DFT results

6H-IrSrO3 [C2/c, #15] | r2SCAN meta-GGA | energy change from FM to the most stable non-FM ordering 5 meV per magnetic atom
Ba3Sr2Fe3O12 [R3m] | r2SCAN+U | volume 13.4 Å3/atom
Be2Pd2Sr [Fddd, #70] | DFT (PBE) | formation energy -0.45 eV per atom
LiHo(CN2)2 [C2/m] | r2SCAN+rVV10 | formation energy -0.91 eV per atom